Calculated properties

InCdScO$_4$ in R3m, rhombohedral by r2SCAN -> hole effective mass (harmonic mean over directions) 2.175 m0
VNb$_3$O$_8$ in Immm, orthorhombic by PBEsol (remark: doubtful) -> formation energy from the elements -2.6 eV/atom
Al$_3$Ga$_3$As$_2$P$_4$ in Cm, monoclinic by PBEsol -> hole effective mass (harmonic mean over directions) 0.241 m0, mixing energy relative to GaAlAs$_2$ and GaAlP$_2$ in the P1 structure 6.373 meV/atom
CoFe, (110) film, about 12 Å thick, with Mn for the outermost Fe by r2SCAN -> net magnetic moment μ 2.5 μ_B/atom
AlNbO4 in Cmmm, (100) surface, 9.5 Å film by LDA -> surface formation energy 2.6 J/m^2
AuAlSe2 in Pmn21, sheet, 4 layers by PBE+D3(BJ) -> ionization potential 4.8 eV
LiGd(110) surface in Pm-3m, cubic, 5.2-Å-thick slab by PBE (remark: doubtful: it includes the strain energy of another functional's geometry) -> surface formation energy 0.7 J/m^2
3R-MoSe$_2$, two-dimensional crystal, 2 ML by revTPSS (remark: doubtful) -> ionization potential 5.0 eV
TaLiO$_3$ in R-3c, rhombohedral by r2SCAN -> computed VBM–CBM gap 3.7 eV [experiment: TaLiO3 (R3c): band gap = 4.7 eV]
NbN, thin (10-10)-oriented layer, thickness ~8 Å, Hf replacing the outermost Nb atoms by PW91 -> N(E) within ~0.2 eV of E$_F$ 0.377 states/eV per atom
double perovskite OsCaBa$_2$O$_6$(110) surface, 11.9-Å-thick slab by PBE -> surface formation energy 0.8 J/m^2
FeSb$_2$ in Pnnm, orthorhombic by PBE (remark: doubtful) -> N(E) within ~0.2 eV of E$_F$ 0.455 states/eV per atom
TiGeSi(001) surface in P2/c, monoclinic, 9.1-Å-thick slab by PBE -> E$_{vac}$ − E$_F$ 4.7 eV
Al$_3$InZnMgO$_8$ in Cm, monoclinic by PBE (remark: doubtful) -> hole effective mass (harmonic mean over directions) 4.367 m0
MgBe$_2$Pb$_2$S$_5$(100) surface in C2/m, monoclinic, 6.4-Å-thick slab by PBE -> surface formation energy 0.1 J/m^2
WP(11-20) surface in P-6m2, hexagonal, 4.8-Å-thick slab by PBEsol -> average distance from each atom to its closest neighbor 2.419 Å, vertical distance between the film's topmost and bottommost nuclei 3.718 Å, minimum nearest-neighbour distance 2.357 Å